Calculated properties

Sn3Se4 (space group No. 166), 2D slab, 2-layer stack / vdW-DF-cx (remark: doubtful) / electronic density of states near the Fermi level (within about 0.2 eV): 0.490 states/eV per atom